| formula | space group | case | method | remark | activation energy for migration in the (001) plane neglecting zero-point energy [eV] | ZPE-corrected diffusion barrier in the (001) plane [eV] |
|---|---|---|---|---|---|---|
| NbAl₃ | I4/mmm, no. 139 | Hᵢ diffusion | r2SCAN meta-GGA | not checked against measurements | 0.52 | 0.53 |